Compound  System  Theory  Remark  Result
elementary step TiI4* → TiI3* + I* on the Si termination of C54-TiSi2(111) at 8.8 nm⁻² Si precoverage  lateral cell area: 1.36 nm²  harmonic transition-state theory on RPBE//rev-vdW-DF2  may be too fast, as any rise to the separated fragments isn't counted  log10 of the fraction of gas-phase collisions with the surface that lead to reaction at 300 °C -11.8
tetragonal Hf$_{0.5}$Zr$_{0.5}$O$_{2}$ in P42/nmc with La at 6.25% and Ti at 3.12% of the cation sites and O vacancies at 1.56% of the O sites for charge neutrality  σ = 0, single SQS configuration, Zr$_{15}$Hf$_{14}$La$_{2}$TiO$_{63}$  r²SCAN+rVV10  -  average effective coordination number of Ti 4.4; mean bond length at Ti sites 1.887 Å; average effective coordination number of O 3.3; mean bond length at O sites 2.143 Å